| crystal | system | method | remark | binding energy per interface between layers [meV/Å^2] |
|---|---|---|---|---|
| a 6-layer stack of MoS2 in AbA BcB AbA BcB CaC BcB stacking | sites lettered from the bottom, anions in capitals | r2SCAN+rVV10 | not checked against measurements | 22.18 |
| 4L WS₂ with the stacking sequence AbA/BcB/CaC/AcA | stacking listed bottom to top, anions in uppercase | rev-vdW-DF2 | not checked against measurements; this method probably binds layers somewhat too strongly | 22.62 |
| 4-layer GaSe with stacking sequence AbbA-BccB-CaaC-BccB | stacking listed bottom to top, anions in uppercase | rev-vdW-DF2 | not checked against measurements; sensitive to the choice of valence shells | 15.65 |